[r2SCAN+D3(BJ)] ZrSnSe4 (space group Cmc21), sheet, 1 layer: direction-averaged hole mass mh (harmonic mean) = 0.478 m_e
[GGA-PBEsol] Al₄InAs₂Sb₃ (space group #8): direction-averaged hole mass mh (harmonic mean) = 0.154 m_e, mixing energy relative to In₅As₂Sb₃ and Al₅As₂Sb₃ in the Cm structure = 5.993 meV atom⁻¹
[GGA-PBEsol] gold gallium selenide (AuGaSe₂) (space group #84): direction-averaged hole mass mh (harmonic mean) = 0.620 m_e, Hill-averaged shear modulus GH = 5.55 GPa, Young's modulus (Voigt–Reuss–Hill average) = 13.88 GPa, elastic constant C11 = 12.46 GPa, elastic constant C12 = 1.76 GPa
[HSE] La₂In₂Zn₂TeSe₅ (space group #6): direction-averaged hole mass mh (harmonic mean) = 0.467 m_e, Hill-averaged shear modulus GH = 12.75 GPa, Young's modulus (Voigt–Reuss–Hill average) = 30.75 GPa, mixing energy relative to LaInZnTe₃ and LaInZnSe₃ in the P21/m structure = 6.354 meV atom⁻¹, Poisson's ratio (Hill) = 0.206, longitudinal acoustic velocity (polycrystalline average) = 2.625 km/s
[LDA] Bi₆Se₂S₄Te₃ (space group #8): direction-averaged hole mass mh (harmonic mean) = 1.043 m_e
[vdW-DF-cx] CuP₂BiSe₆ (space group #148), 2D form, N = 2 layers: direction-averaged hole mass mh (harmonic mean) = 0.993 m_e
[SCAN] AlB₂P₂As (space group #119): direction-averaged hole mass mh (harmonic mean) = 0.296 m_e
[r2SCAN+D3(BJ)-ATM] MgZnGaPN4 (space group Pc): direction-averaged hole mass mh (harmonic mean) = 1.311 m_e, ω_max(Γ) of the simulation cell = 929.8 cm^-1, mixing energy relative to Mg₂GaPN₄ and Zn₂GaPN₄ in the Pmn21 structure = -4.976 meV atom⁻¹
[LDA] Te₂As₂S (space group #166), 2D form, N = 3 layers: direction-averaged hole mass mh (harmonic mean) = 1.147 m_e
[mTASK] sodium magnesium tin selenide (Na₂MgSnSe₄) (space group #82): direction-averaged hole mass mh (harmonic mean) = 0.904 m_e
[HISS] MoTe₂ (molybdenum ditelluride) (space group #187), 2D form, N = 4 layers (remark: doubtful): direction-averaged hole mass mh (harmonic mean) = 0.519 m_e
[rVV10] Sb2S3 (space group P-1), sheet, 1 layer: direction-averaged hole mass mh (harmonic mean) = 1.016 m_e
[r²SCAN] In₃GaAl₂AsSb₅ (space group #1): direction-averaged hole mass mh (harmonic mean) = 0.102 m_e, mixing energy relative to Ga₄Al₂AsSb₅ and In₄Al₂AsSb₅ in the C2 structure = 1.403 meV atom⁻¹
[HSE] rock-salt magnesium telluride (remark: doubtful): direction-averaged hole mass mh (harmonic mean) = 0.420 m_e
[r²SCAN] KMgSbBr₅Cl (space group #1) (remark: doubtful): direction-averaged hole mass mh (harmonic mean) = 3.422 m_e
[HISS+SOC] zirconium tin sulfide (ZrSn₂S₆) (space group #162), 2D form, N = 2 layers (remark: doubtful): direction-averaged hole mass mh (harmonic mean) = 0.572 m_e
[WC] barium aluminum gallium oxide (BaAlGaO₄) (space group #173) (remark: doubtful): direction-averaged hole mass mh (harmonic mean) = 2.238 m_e
[r2SCAN+rVV10] sodium lithium telluride (NaLiTe) (space group #129): direction-averaged hole mass mh (harmonic mean) = 0.521 m_e
[r2SCAN+D3(BJ)-ATM] ZrSSe (space group #31), 2D form, 1-layer-thick film: direction-averaged hole mass mh (harmonic mean) = 0.235 m_e
[BEEF-vdW] InPO₄ (indium phosphate) (space group #82) (remark: doubtful): direction-averaged hole mass mh (harmonic mean) = 4.462 m_e
[MS0] RbK₂H₂F (space group #139): direction-averaged hole mass mh (harmonic mean) = 1.621 m_e
[LDA] Bi2Sb2STe5 (space group P2/m), sheet, 2 layers (remark: doubtful): direction-averaged hole mass mh (harmonic mean) = 0.328 m_e
[r2SCAN+rVV10] α-tin monoselenide (space group #62), 2D form, N = 2 layers: direction-averaged hole mass mh (harmonic mean) = 0.229 m_e
[GGA-PBEsol] InAl₃AsSb₃ (space group #8): direction-averaged hole mass mh (harmonic mean) = 0.133 m_e, Hill-averaged shear modulus GH = 28.23 GPa, Young's modulus (Voigt–Reuss–Hill average) = 72.10 GPa, Poisson's ratio (Hill) = 0.277, estimated Vickers hardness (empirical correlation) = 4.263 GPa
[LDA] YHI2 (space group R3m): direction-averaged hole mass mh (harmonic mean) = 1.358 m_e
[optB86b-vdW] SnGeSi₄ (space group #119): direction-averaged hole mass mh (harmonic mean) = 0.155 m_e
[LDA] strontium magnesium bismuth phosphide (Sr₄Mg₂Bi₃P) (space group #8): direction-averaged hole mass mh (harmonic mean) = 0.329 m_e
[r²SCAN] NaHgPS₄ (space group #82): direction-averaged hole mass mh (harmonic mean) = 1.581 m_e
[HSE] cesium barium iridium hydride (CsBaIrH₆) (space group #216) (remark: doubtful): direction-averaged hole mass mh (harmonic mean) = 8.893 m_e
[rev-vdW-DF2] BaCuBSe₃ (space group #12) (remark: doubtful): direction-averaged hole mass mh (harmonic mean) = 0.493 m_e
[GGA-PBEsol] Cs₂AgAuCl₅F (space group #42): direction-averaged hole mass mh (harmonic mean) = 0.402 m_e, ω_max(Γ) of the simulation cell = 434.2 cm^-1, mixing energy relative to Cs₂AgAuF₆ and Cs₂AgAuCl₆ in the I4/mmm structure = 9.919 meV atom⁻¹
[r²SCAN] CsKMg2As2 (space group P4mm): direction-averaged hole mass mh (harmonic mean) = 0.658 m_e, Hill-averaged shear modulus GH = 14.48 GPa, Young's modulus (Voigt–Reuss–Hill average) = 35.44 GPa, elastic constant C11 = 64.68 GPa, elastic constant C12 = 6.61 GPa, elastic constant C13 = 11.66 GPa